bixbyite indium(III) oxide, (Ti_In–N_O) defect complex, charge +3, spin 1/2, on the In site with 6 O at a mean 2.19 Å, about C1 symmetry, nucleus: In with 5 O at 2.10 to 2.16 Å, 3.53 Å from the atom with the most spin by r2SCAN on HSE06 geometries -> quadrupole coupling eQVzz/h of ¹¹⁵In 227 MHz, net spin on the atom (in its Voronoi cell) 0.004 electrons